First-principles data

- KBe<sub>2</sub>F<sub>5</sub> in P321: r2SCAN+rVV10 lowest optical vibration 37 cm⁻¹, highest vibration at Γ, with the longitudinal shift 1058 cm⁻¹, total width of the hyperbolic ranges 384 cm⁻¹, lowest polar vibration 93 cm⁻¹
- CuTe<sub>2</sub>I in P1: HSE06+D3 magnetic moment 0.00 μB/atom
- LiCaCl<sub>3</sub> in R-3c: r2SCAN+rVV10 volume 24.7 Å³/atom
- NaLiSr<sub>2</sub>H<sub>6</sub> in Fm-3m: r2SCAN+rVV10 volume 12.1 Å³/atom
- Tl<sub>4</sub>SnS<sub>4</sub> in P2<sub>1</sub>/c: r2SCAN+rVV10 change of the mean refractive index with pressure 94.31 10⁻³ per GPa, largest stress-optic coefficient 47.21 per TPa, largest acousto-optic figure of merit for longitudinal sound 359.4 10⁻¹⁵ s³/kg, largest Brillouin figure n⁷p²/ρv 4206.2 10⁻⁹ m² s/kg
- Pb<sub>4</sub>MnSe<sub>5</sub> in R-3m: DFT-HSE06 calculated band gap 0.59 eV
- Li<sub>2</sub>SnGeS<sub>4</sub> in C2: r2SCAN+rVV10 density 3.32 g/cm³, energy above competing phases 19 meV/atom, cohesive energy 3.77 eV/atom
- CsPb<sub>2</sub>Br<sub>5</sub> in Cmmm: the Wannier-Mott model (on r2SCAN's masses and permittivity) radius of the exciton by the Wannier-Mott model 13.9 Å, binding energy of the exciton by the Wannier-Mott model 0.113 eV
- CaMnZnP<sub>2</sub> in P2/m: DFT-r2SCAN formation energy -0.92 eV/atom
- R-Nb<sub>2</sub>O<sub>5</sub> in C2/m: r2SCAN+rVV10 lowest optical vibration 124 cm⁻¹, highest vibration at Γ, with the longitudinal shift 996 cm⁻¹
- SmB2C2 in P4/mbm: PBEsol, fully quasi-harmonic mean linear thermal expansion at 300 K in the full quasi-harmonic approximation by PBEsol 6.0 10⁻⁶/K
- ZrNbGe<sub>2</sub>Sb<sub>2</sub> in P4mm: phonons alone in r2SCAN, at 300 K mean free path of electrons at 300 K in r2SCAN 9.9 nm
- TiSnO<sub>4</sub> in I4<sub>1</sub>md, temperature: 300: Boltzmann equation in PET-MAD, on a structure that the potential relaxed and DFT didn't mean lattice thermal conductivity at 300 K by the Boltzmann equation in a learned potential 4.92 W/(m K), lattice thermal conductivity in its best direction at 300 K by the Boltzmann equation in a learned potential 6.53 W/(m K), lattice thermal conductivity in its worst direction at 300 K by the Boltzmann equation in a learned potential 4.11 W/(m K), ratio of the best direction's lattice thermal conductivity to the worst's at 300 K by the Boltzmann equation in a learned potential 1.59, mean lattice thermal conductivity with one isotope of each element at 300 K by the Boltzmann equation in a learned potential 4.94 W/(m K), mean width of the phonons, as a share of their frequency, at 300 K by the Boltzmann equation in a learned potential 4.7 %
- CuSnCl<sub>3</sub> in R3c: r2SCAN+rVV10 magnetic moment 0.00 μB/atom
- Na<sub>2</sub>TiSi<sub>4</sub>O<sub>11</sub> in I4: r2SCAN, of the electrons alone, at long wavelengths refractive index 1.642, birefringence 0.044 [expt.: Na2TiSi4O11 (narsarsukite, I4/m): refractive index = 1.612 (at 589 nm, tetragonal)]
- MgGeP<sub>2</sub> in P-4m2: r2SCAN with independent particles and r2SCAN's gap electronic permittivity by independent particles 9.38, spread of the onset of absorption between polarisations 0.44 eV
- Y2BeO4 in Pnma: DFT-r2SCAN magnetic moment 0.00 μB/atom
- KRh<sub>2</sub>In<sub>4</sub> in P4/mmm: DFT-PBE density 6.28 g/cm³, energy above competing phases 122 meV/atom, cohesive energy 3.26 eV/atom, states at Fermi level 0.49 per eV per atom
- CsNbSeBr<sub>4</sub> in C2: DFT-r2SCAN magnetic moment 0.00 μB/atom
- ZnAsS<sub>3</sub> in C2/m: vdW-DF3-opt2 formation energy -0.25 eV/atom
- CaPd<sub>3</sub>B in Pm-3m: r2SCAN, from the optical spectrum plasma energy of the free electrons 3.98 eV
- Ni<sub>3</sub>FeO<sub>4</sub> in C2/m: r2SCAN+U volume 9.4 Å³/atom
- KHfF5 in Cmce: DFT-r2SCAN density 5.16 g/cm³, energy above competing phases 18 meV/atom, cohesive energy 5.50 eV/atom
- RbNaCuI<sub>3</sub> in Cmcm: r2SCAN+rVV10 lowest optical vibration 25 cm⁻¹, highest vibration at Γ, with the longitudinal shift 190 cm⁻¹, frequency of Cu in step with its own copies 98 cm⁻¹